When a Cd(Nb) center in D022 Al3Nb (11.1% Cd doping) is calculated with r2SCAN, the average DOS within approximately ±0.4 eV of the Fermi level is 0.205 states/eV per atom.
We ran PBEsol on Mg3CdHgSeTe4 in Cm and found that its formation energy is -0.63 eV/atom.
We ran r2SCAN on a slab model of the (010) surface of O4TaTi (roughly 11 angstroms thick, using the ordered phase's crystallographic axes) and found that its average DOS within approximately ±0.2 eV of the Fermi level is 0.298 states/eV per atom, its spin polarisation in the vicinity of the Fermi level is 99.62 % and its maximum site-projected spin moment is 0.733 Bohr magnetons.
We ran r2SCAN on the (0001) face of Co3Ni3Pt in P63/m, No. 176 (10.2 Å thin film) and found that its E_vac − EF is 4.98 eV.
We ran r2SCAN on the (1 1 0) face of RhW in P4/mmm, No. 123 (9.7 Å thin film) and found that its E_vac − EF is 4.57 eV.
When a Sc(Nb) center in WC-type NNb (substituted fraction x = 1/18) is calculated with r²SCAN+SOC, the energy of substitution is -0.03 eV.
When a neutral Sn(Se) center (site 5 of 5) in ordered ZrSnS1.5Se2.5 in P3m1, No. 156 (36 atoms/cell) is calculated with AK13, the maximum site-projected spin moment is 0.819 Bohr magnetons.
We ran r2SCAN on ordered InAl0.5Ga2.5BP5 in Cm, No. 8 and found that its electron band mass is 0.20 m0.
When the (110) surface of Mg3PtAu2 in P4/mmm (11.2 Å film) is calculated with TASK (remark: doubtful), the average DOS within approximately ±0.2 eV of the Fermi level is 0.285 states/eV per atom.
When S7Y8 in I4/mmm, No. 139 is calculated with HSE06, the calculated energy separation between the highest filled and lowest empty states is 0.000 eV.
We ran HSE06 on the (101) surface of YMn2Ga4 in I4/mmm (4.0 Å film) (remark: doubtful: it includes the strain energy of another functional's geometry) and found that its γ_surf is 0.87 J/m².
When a (010) film of Sc3As2S (about 8 Å thick, with La for the outermost Sc) is calculated with PBEsol, the E_vac − EF is 3.93 eV.
We ran LDA on N substituting for C (site 2 of 2) in Si4C3Ge in Pmm2 (1 in 12) and found that its average DOS within approximately ±0.4 eV of the Fermi level is 0.093 states/eV per atom.
When GeSi5Sn6 in Pm, No. 6 is calculated with SCAN, the average DOS within approximately ±0.4 eV of the Fermi level is 0.060 states/eV per atom.
When a neutral Fe(Al) center in Al2B2Fe2Pd in Cmmm, No. 65 (35-atom supercell, elemental reference states) is calculated with HSE06 (remark: doubtful: it includes the strain energy of another functional's geometry), the formation energy is 0.46 eV.
When Ca2Pt3Si4Ti in C222, No. 21 is calculated with HISS, the average DOS within approximately ±0.4 eV of the Fermi level is 0.343 states/eV per atom.